With RPBE ΔSCF on r²SCAN+rVV10 geometries, we obtain for a surface Ru atom (bonded to 9 Ru, and to O of the adsorbate; 0.1 Å above the adsorbate-free surface's top heavy atom; one of 3 alike) beside intact adsorbed Hf(OEt)4 on clean Ru(0001) (at a coverage of 0.63/nm²) (remark: its lab check passed, but had no case like this) a Ru 3d5/2 core-level binding energy (CLBE, Fermi-level reference, aligned to one measured peak) of 279.86 eV and a Ru 3d5/2 binding energy shift relative to the substrate peak of -0.14 eV.